First-principles data

When CsCu4TeSe2 (P21/m) is calculated with r2SCAN, the heat of formation is -0.42 eV atom⁻¹.
We ran r2SCAN on V2Si2O9 (P3m1) and found that its heat of formation is -2.67 eV atom⁻¹.
When Cu3BrCl2 (No. 44) is calculated with r2SCAN, the heat of formation is -0.48 eV atom⁻¹.
When Nb3CuPS4 (No. 25) is calculated with r2SCAN, the heat of formation is -1.11 eV atom⁻¹.
We ran vdW-DF3-opt2 on LaTe3 (lanthanum tritelluride) (No. 63) and found that its heat of formation is -1.10 eV atom⁻¹.
When Cr2VB4 (No. 71) is calculated with r2SCAN, the heat of formation is -0.58 eV atom⁻¹.
We ran r2SCAN on hP12-tungsten diboride (No. 194) and found that its heat of formation is -0.33 eV atom⁻¹.
We ran r²SCAN+rVV10 on TaMoC2 (R-3m) and found that its heat of formation is -0.30 eV atom⁻¹.
We ran r2SCAN on Ni2ReP3 (No. 187) and found that its heat of formation is -0.37 eV atom⁻¹.
We ran r2SCAN on Rh4La3Ge4 (No. 71) and found that its heat of formation is -1.00 eV atom⁻¹.
When Ga2NiLa (No. 63) is calculated with r2SCAN, the heat of formation is -0.65 eV atom⁻¹.
When InScBa2O5 (No. 46) is calculated with r2SCAN, the heat of formation is -2.86 eV atom⁻¹.
When CaSnS3 (R-3) is calculated with PBEsol, the heat of formation is -1.07 eV atom⁻¹.
When IrCu4Zn (Cmmm) is calculated with PBE, the heat of formation is -0.02 eV atom⁻¹.
We ran r²SCAN+rVV10 on CsC2 (No. 194) (no spin) and found that its heat of formation is -0.01 eV atom⁻¹.
We ran r²SCAN+rVV10 on Ca4SbI5 (No. 12) (no spin) and found that its heat of formation is -1.72 eV atom⁻¹.